OFR2 run on Ta4IrZn3 [Pmmm], on the lattice of Hf4IrZn3 finished: density of electronic states g(E) within roughly 0.2 eV on either side of the Fermi level = 0.998 states/eV per atom
HSE06 run on LaAg5 [F-43m] finished: density of electronic states g(E) within roughly 0.2 eV on either side of the Fermi level = 0.479 states/eV per atom
HSE06 run on Ti4CoCu3 [I4mm], +1.6% biaxial strain in the (001) plane, other dimensions held finished: density of electronic states g(E) within roughly 0.2 eV on either side of the Fermi level = 0.564 states/eV per atom, elastic strain energy = 7.031 meV atom⁻¹, mean in-plane stress σ∥ (positive = tensile) = 4.772 GPa
r2SCAN run on BaCo3O4 [Cmmm] finished: density of electronic states g(E) within roughly 0.2 eV on either side of the Fermi level = 0.595 states/eV per atom, electron spin polarization in an energy window around EF = -70.90 %, largest on-site spin moment = 1.700 μ_B
PBEsol run on CeAu2Ga2 [I4/mmm] (remark: doubtful) finished: density of electronic states g(E) within roughly 0.2 eV on either side of the Fermi level = 1.754 states/eV per atom
PBEsol run on Zr3Cu4SiGe [P-6] finished: density of electronic states g(E) within roughly 0.2 eV on either side of the Fermi level = 0.372 states/eV per atom
SCAN run on GeSe [P63/mmc], +2.4% biaxial strain in the (10-10) plane finished: density of electronic states g(E) within roughly 0.2 eV on either side of the Fermi level = 0.174 states/eV per atom, average Fermi velocity = 4.528 10⁵ m/s
r2SCAN run on IrPtNi2Al4 [I4mm], +3% uniaxial strain along [110] finished: density of electronic states g(E) within roughly 0.2 eV on either side of the Fermi level = 0.454 states/eV per atom, elastic strain energy = 2.323 meV atom⁻¹, axial stress under uniaxial loading (tensile positive) = 1.426 GPa
PBEsol run on Lu2RhCuGe4 [Amm2] finished: density of electronic states g(E) within roughly 0.2 eV on either side of the Fermi level = 0.287 states/eV per atom
r2SCAN run on CoRu6 [R-3m] finished: density of electronic states g(E) within roughly 0.2 eV on either side of the Fermi level = 1.063 states/eV per atom, electron spin polarization in an energy window around EF = -5.06 %, largest on-site spin moment = 1.897 μ_B
PBEsol run on ScPtAu2 [P4/mmm] finished: density of electronic states g(E) within roughly 0.2 eV on either side of the Fermi level = 0.807 states/eV per atom, average Fermi velocity = 3.116 10⁵ m/s
r2SCAN+rVV10 run on Nb2MoSe4Te2 [P3m1], -0.5% uniaxial strain along [1-100] finished: density of electronic states g(E) within roughly 0.2 eV on either side of the Fermi level = 0.754 states/eV per atom, elastic strain energy = 0.293 meV atom⁻¹, axial stress under uniaxial loading (tensile positive) = -0.631 GPa
v2-sregTM run on SrScSb [I4/mmm] finished: density of electronic states g(E) within roughly 0.2 eV on either side of the Fermi level = 1.268 states/eV per atom
r2SCAN run on Ba3Ga4Ge2 [C2/m], on the lattice of Ba3Ga4Si2 finished: density of electronic states g(E) within roughly 0.2 eV on either side of the Fermi level = 0.391 states/eV per atom
HSE03 run on CoNi2 [Cmcm] finished: density of electronic states g(E) within roughly 0.2 eV on either side of the Fermi level = 0.410 states/eV per atom, electron spin polarization in an energy window around EF = -47.74 %, largest on-site spin moment = 2.216 μ_B
r2SCAN run on Sn6PdSe2 [P-62m] finished: density of electronic states g(E) within roughly 0.2 eV on either side of the Fermi level = 0.391 states/eV per atom